| formula | symmetry | case | theory | remark | critical temperature for superconductivity with p-type doping of 0.1 holes per atom [K] | anisotropic T_c at a doping of 0.1 holes per atom [K] | e-ph coupling parameter with 0.1 electrons removed per atom | ħω_log at a doping level of 0.1 holes per atom [meV] |
|---|---|---|---|---|---|---|---|---|
| chalcopyrite BeCN2 | I-42d | carriers: holes, per-atom: 0.1 | PBEsol | - | 35.9 | 44.4 | 0.77 | 72.5 |
| AlSb | Pm-3n | carriers: holes, per-atom: 0.1 | PBEsol | the doped crystal may be unstable | 0.9 | 0.9 | 0.52 | 8.3 |
| ScHS | No. 187 | carriers: holes, per-atom: 0.1 | PBEsol | - | 13.5 | 14.1 | 0.72 | 33.2 |